{"compound": "InAl₃Sb₄ (indium aluminum antimonide)", "space_group": "P-43m", "method": "r²SCAN+rVV10", "electron band mass [m_e]": 0.30}
{"compound": "Sr-Pd-Au-Bi compound Sr₂PdAu₃Bi₄", "space_group": "P-4m2", "method": "r²SCAN+rVV10", "imaginary dielectric function ε2 (interband only) at 3 eV": 12, "imaginary dielectric function ε2 (interband only) at 5 eV": 6.5}
{"compound": "Ti-Ir-Pd compound Ti₂IrPd₅", "space_group": "Pbam", "method": "r2SCAN meta-GGA", "atomic volume [A^3/atom]": 14.7}
{"compound": "Na6IF12", "space_group": "R-3", "method": "r2SCAN meta-GGA", "I 5p PDOS at EF (states/eV/I atom)": 0.00, "F 2p PDOS at EF (states/eV/F atom)": 0.42}
{"compound": "K₆AgF₁₂ (potassium silver fluoride)", "space_group": "R-3", "method": "r2SCAN meta-GGA", "atomic volume [A^3/atom]": 18.9}
{"compound": "PuAu2Zn", "space_group": "R-3m", "method": "r2SCAN meta-GGA", "Zn 3d PDOS per atom integrated over occupied states": 10, "occupied Zn 3d band center relative to the Fermi level [eV]": -7.43}
{"compound": "Rh5CuAl6", "space_group": "Immm", "method": "r2SCAN meta-GGA", "Rh 4d PDOS per atom integrated over occupied states": 8.5, "occupied Rh 4d band center relative to the Fermi level [eV]": -3.39, "Cu 3d PDOS per atom integrated over occupied states": 9.7, "occupied Cu 3d band center relative to the Fermi level [eV]": -4.00, "Al 3p PDOS per atom integrated over occupied states": 2.1, "occupied Al 3p band center relative to the Fermi level [eV]": -4.63}
{"compound": "Tl₂BaThSe₄ (thallium barium thorium selenide)", "space_group": "P2/m", "method": "r2SCAN meta-GGA", "r2SCAN-calculated gap in the absence of spin-orbit effects [eV]": 1.62}
{"compound": "KEuPS₄", "space_group": "Pnma", "method": "r²SCAN+rVV10", "bulk modulus B [GPa]": 24}
{"compound": "Sr-Ni-Ga compound Sr₂NiGa₂", "space_group": "C2/m", "method": "r2SCAN meta-GGA", "perceptual lightness L*": 79, "a* value": 1, "CIELAB b*": 6, "CIELAB chroma": 6}
{"compound": "C₃₄H₂₄Cl₂O₆", "space_group": "P-1", "method": "r²SCAN+rVV10 shifted to the HSE06 gap", "n(589 nm) at 45° from the a axis": 1.59, "index of refraction at 589 nm for light polarized 33° from the c-axis": 2.01, "n(589 nm) at 46° from the a axis": 2.23}
{"compound": "V2S3", "space_group": "P-1", "method": "r2SCAN meta-GGA", "electronic density of states at the Fermi level N(EF) [per eV per atom]": 0.21}